Simulation summary

- TiPd7 (I4/mmm): r2SCAN shear modulus 66.8 GPa, Young's modulus 179 GPa, Poisson ratio 0.34, density 11.1 g/cm³, hydrostatic bulk modulus 187 GPa, universal anisotropy index 1.2
- tetragonal intermetallic PdPt2Cu5 (I4/mmm): r2SCAN reflectance (450 nm) 56 %, reflectance (550 nm) 64 %, reflectance (633 nm) 67 %, reflectance (650 nm) 67 %
- Co2Ni3 (I4/mmm): r2SCAN magnetisation 1.29 T, spin polarisation at Fermi level -63 % [experimental value: Ni0.6Co0.4 (alloy, fcc, Fm-3m): saturation magnetisation = 1.16 T]
- orthorhombic FeGaGe (iron gallium germanide) (Fddd): r2SCAN elastic constant (C44) 42.8 GPa, elastic constant (C55) 69.0 GPa, elastic constant (C66) 67.5 GPa
- CsCeTeS (P-6m2): r²SCAN+rVV10 sizes of spin moments (with spin-orbit coupling, Ce) 1.00 μB
- KMn2O(HPO4)(PO4) (P21/m): HSE06 calculated least direct gap 2.44 eV
- Ca2CuAl (Amm2): r2SCAN formation energy -0.15 eV per atom
- Cs2Zr7CI18 (R-3): HSE06 calculated least direct gap 0.42 eV, calculated band gap with spin-orbit coupling 0.33 eV, calculated least direct gap with spin-orbit coupling 0.42 eV
- tetragonal RbEu2Br5 (rubidium europium bromide) (I4/mcm): r²SCAN+rVV10 electron density of states mass 0.75 m_e, effective density of conduction states at 300 K 1.6e+19 per cm³, distance to the next conduction band of its spin 0.49 eV, distance to the conduction bottom of the other spin 0.72 eV, hole density of states mass 48 m_e, effective density of valence states at 300 K 8.3e+21 per cm³
- Ba8Au4Zn (C2/m): r2SCAN mean Bader charge (Ba) 0.92 e, mean Bader charge (Au) -1.46 e, mean Bader charge (Zn) -1.51 e
- monoclinic PtP2O7 (P2_1/c): r2SCAN electron density of states mass 2.0 m_e, effective density of conduction states at 300 K 7.1e+19 per cm³, distance to the next conduction band 0.10 eV, hole mass 2.2 m_e, hole density of states mass 2.2 m_e, effective density of valence states at 300 K 8.3e+19 per cm³
- monoclinic LiAlN4H8 (P2_1/c): r²SCAN+rVV10 bulk over shear modulus 1.71, longitudinal sound speed 4.58 km/s, transverse sound speed 2.62 km/s, mean sound speed 2.92 km/s, Debye temperature 427 K, minimum lattice thermal conductivity 1.3 W/(m K)
- Na2LaNpO6 (P21/c): r²SCAN shifted to the HSE06 gap refractive index at 589 nm (at 19° from a) 2.10, refractive index at 589 nm (at 54° from c) 2.10, refractive index at 589 nm (along b) 2.11
- Ba2YbCu4O8 (Cmmm): r2SCAN elastic constant (C44) 17.2 GPa, elastic constant (C55) 83.9 GPa, elastic constant (C66) 58.2 GPa
- Cs2Rb5Au3O2 (I4/mmm): r²SCAN shifted to the HSE06 gap calculated onset above band gap 0.08 eV, onset of direct absorption at 10 per μm 3.89 eV, direct absorption at 589 nm 6.2 per μm, efficiency of an ideal solar cell 0.5 μm thick by direct absorption 29.0 %
- tetragonal intermetallic Y2RhPt3Al4 (P-4m2): r2SCAN (remark: metallic, and in good metals electrons carry most of the heat) bulk over shear modulus 4.57, longitudinal sound speed 4.49 km/s, transverse sound speed 1.85 km/s, mean sound speed 2.09 km/s, Debye temperature 237 K, minimum lattice thermal conductivity 0.66 W/(m K)
- CuCr4SnSe8 (F-43m): r2SCAN elastic constant (C11) 95.4 GPa, elastic constant (C12) 56.3 GPa, elastic constant (C44) 30.2 GPa
- Sr2Pt4BiAs3 (P-4m2): HSE06 calculated band gap 0.00 eV
- monoclinic C6H10N3O11P2Tb (C2/c): r²SCAN+rVV10 formation energy -1.06 eV per atom
- trigonal RbCsB2Cl8 (P-3): HSE06 calculated least direct gap 7.28 eV, calculated band gap with spin-orbit coupling 7.25 eV
- orthorhombic USiAsO (Pmmn): r2SCAN states at the Fermi level 0.30 per eV per atom
- orthorhombic intermetallic Mg2Au3Zn5 (Cmc2_1): r2SCAN mean Bader basin volume (Mg) 6.1 Å³, mean Bader basin volume (Au) 27.0 Å³, mean Bader basin volume (Zn) 15.0 Å³
- Cu2Sb-type Mn2Sb: r2SCAN states at the Fermi level per eV per atom of its element (Mn 3d) 0.58, states at the Fermi level per eV per atom of its element (Sb 5s) 0.012, states at the Fermi level per eV per atom of its element (Sb 5p) 0.16
- tetragonal intermetallic TiNb4Ir5 (P4/mmm): r2SCAN unscreened plasma energy of free electrons 6.30 eV, least unscreened plasma energy over polarisations 5.27 eV, lowest plasmon 13.27 eV, sunlight absorbed by an opaque piece 38 %, daylight through a 10 nm film 13 %, width of hyperbolic range 0.00 eV
- KTl4I5 (Immm): r²SCAN+rVV10 volume 42.2 Å³ per atom
- orthorhombic intermetallic Sc2Ni2Ga (Cmmm): r2SCAN resistivity times mean free path along worst axis 25.8 ×10⁻¹⁶ Ω m²
- orthorhombic intermetallic Zr6CoNi (Amm2): r2SCAN interband ε2 (0.5 eV) 98, interband ε2 (0.75 eV) 65, interband ε2 (1 eV) 48, interband ε2 (1.25 eV) 41, interband ε2 (1.5 eV) 35, interband ε2 (2 eV) 25
- monoclinic In2Po5 (C2/m): r²SCAN+rVV10 shifted to the HSE06 gap calculated onset above band gap 0.21 eV, onset of direct absorption at 10 per μm 1.23 eV, direct absorption at 589 nm 52 per μm, efficiency of an ideal solar cell 0.5 μm thick by direct absorption 20.6 %
- Fr2BaNb2O7 (C2/m): r2SCAN volume 17.5 Å³ per atom
- monoclinic KAgPuBr5 (potassium silver plutonium bromide) (C2/c): r²SCAN+rVV10 site moments (Pu) 4.80 μB
- monoclinic ordered La2Ge0.5Si0.5 (C2/c): r2SCAN electrons per atom (filled shells, La 5d) 2.2, band centre from the Fermi level (filled shells, La 5d) -1.44 eV, electrons per atom (filled shells, La 4f) 0.1, band centre from the Fermi level (filled shells, La 4f) -1.13 eV, electrons per atom (filled shells, Ge 4s) 1.4, band centre from the Fermi level (filled shells, Ge 4s) -8.03 eV
- monoclinic Cs2SiTe4 (C2/m): r²SCAN+rVV10 hole mass (along b) 0.34 m_e, hole mass (at 17° from c) 2.4 m_e, hole mass (at 17° from the normal to the bc plane) 7.7 m_e